Computed values

We ran r2SCAN+U on orthorhombic Li2NiO2 and found that its net magnetization is 0.00 μB/atom.
When MnV11N6H2 in P1, triclinic is calculated with PBEsol, the net magnetization is 0.00 μB/atom.
When HfCo6Pd8 in P-3, trigonal is calculated with r2SCAN (remark: the magnetic order is undecided), the net magnetization is 0.77 μB/atom.
We ran r2SCAN on Ti4Mn4N in R-3m, rhombohedral and found that its net magnetization is 0.14 μB/atom.
When SrFe5OsO11 in Pnma is calculated with r2SCAN+U, the net magnetization is 0.67 μB/atom.
When TiNi2Si2Bi in P4mm, tetragonal is calculated with r2SCAN (remark: the magnetic order is undecided), the net magnetization is 0.02 μB/atom.
When BiRuO4 in C2/c is calculated with HSEsol, the net magnetization is 0.00 μB/atom.
We ran r2SCAN on FePdPt in C2/m and found that its net magnetization is 1.38 μB/atom.